Computed values

Formula; Symmetry; System; Functional; Result
LaReO4(SO4); I-4m2, No. 119; temperature: 1200; PET-MAD corrected by r²SCAN; "average linear CTE (300–1200 K, MD with a DFT-corrected MLIP) 0.3 ×10⁻⁶ K⁻¹; absolute value of the average linear CTE (300–1200 K) 0.3 ×10⁻⁶ K⁻¹"
BiRhTe; P2_13, No. 198; -; GGA-PBE; formation energy -0.36 eV atom⁻¹
Rb2HgNiF6; Fm-3m, No. 225; transition: Néel; PBE force theorem; "Weiss constant θ from force-theorem Jij -207 K; magnon bandwidth from the magnetic force theorem 48 meV; magnon speed vm (force theorem) 31.5 km/s"
Li5Cu3Re8O32; P3, No. 143; -; r²SCAN; volume per atom 36.4 Å³ per atom